Simulation summary

Within PBEsol, Al4Ga2LaPd (space group P4/mmm, no. 123) is found to have a calculated VBM–CBM gap of 0.00 eV.